Calculated properties

cubic NiReSn [F-43m] by DFT-r2SCAN -> volume per atom 17 Å³ per atom
Ni2NbGe2 [I4/mmm] by DFT-PBEsol (remark: without LO-TO splitting) -> highest phonon wavenumber at q = 0 (without LO–TO splitting) 329 cm^-1
ZrTaNbMoS8 [Pmm2] by DFT-r2SCAN (remark: doubtful: it includes the strain energy of another functional's geometry) -> enthalpy of formation -1.2 eV/atom
PtTa2Te6 [P-1] by r²SCAN+rVV10 -> density of states within about 0.2 eV of the Fermi energy 0.452 states/eV per atom
tetragonal AgScSe2 [P4_2/m] by WC -> calculated Eg^dir 2.301 eV
monoclinic Ir8Ni3 [C2/m], 2.5 GPa by DFT-r2SCAN -> density of states within about 0.4 eV of the Fermi energy 1.138 states/eV per atom
tetragonal As2LiSrZn [I-4m2], in the unit cell of SrPdZnAs2 by MS-B86bl -> calculated band gap 0.0 eV
TiNb3Pd12 [P-3m1] by SevenNet-0 (machine-learned potential) -> volume per atom 16 Å³ per atom